Computed values

compound  symmetry  case  theory  average distance between the defect Si atom and 6 neighboring O atoms [Å]
rhombohedral LaAlO3  R-3c  Ca on La's site next to Si on Al's site, charge 0, C1 symmetry  RPBE at r2SCAN's lattice  1.820